Calculated properties

[PBE0-D3(BJ)//ωB97X-D3(BJ)] the gas-phase dissociation Cr(C2H4)(CO)4 → Cr(CO)4 + C2H4 (remark: not checked against measurements): 0 K bond dissociation energy = 1.48 eV
[PBE0-D3(BJ)//ωB97X-D3(BJ)] gas-phase dissociation Te(NH2)(OtBu) → Te(OtBu) + NH2 (remark: not checked against measurements): 0 K bond dissociation energy = 2.35 eV
[ωB97M-V//ωB97X-D3(BJ)] gas-phase dissociation Ti(OMe)3(OSiMe3) → Ti(OMe)3 + OSiMe3 (remark: not checked against measurements): 0 K bond dissociation energy = 4.67 eV